First-principles data

When Zr2MnPd intermetallic in P4/mmm is calculated with DFT (r2SCAN), the width of the magnon spectrum is 356 meV, the spin stiffness D is 1440 meV Å² and the exchange stiffness constant is 14 pJ/m.
We ran DFT (r2SCAN) on MoIr2Al8 intermetallic in Immm and found that its width of the magnon spectrum is 390 meV.
When hexavanadium tridecaoxide (V6O13) in Cm is calculated with DFT (r2SCAN), the width of the magnon spectrum is 821 meV, the spin stiffness D is 184 meV Å² and the exchange stiffness constant is 1.4 pJ/m.
We ran DFT (r2SCAN) on TaNb14Fe intermetallic in P4/mmm and found that its width of the magnon spectrum is 149 meV.
When Y12Co6Sb in Im-3 is calculated with DFT (r2SCAN), the width of the magnon spectrum is 331 meV.
We ran DFT (r2SCAN) on cesium manganese oxide (Cs3Mn2O4) in P21/c and found that its width of the magnon spectrum is 60 meV.
We ran DFT (r2SCAN) on Ti3CrCo2 in Cmmm and found that its width of the magnon spectrum is 632 meV, its spin stiffness D is 1360 meV Å² and its exchange stiffness constant is 15 pJ/m.
When silver manganese chloride (AgMn2Cl6) in P-31m is calculated with DFT (r2SCAN), the width of the magnon spectrum is 32 meV, the spin stiffness D is 252 meV Å² and the exchange stiffness constant is 4.5 pJ/m.
We ran DFT (r2SCAN) on Sc3FeZn2 intermetallic in P4/mmm and found that its width of the magnon spectrum is 475 meV.
When Ag2RuO4 in Pnma is calculated with DFT (r2SCAN), the width of the magnon spectrum is 29 meV.
When bismuth nickel aluminum oxide (Bi2NiAlO6) in R3 is calculated with DFT (r2SCAN), the width of the magnon spectrum is 28 meV.
We ran DFT (r2SCAN) on BiPdF6 in Fm-3m and found that its width of the magnon spectrum is 371 meV, its spin stiffness D is 2250 meV Å² and its exchange stiffness constant is 5.9 pJ/m.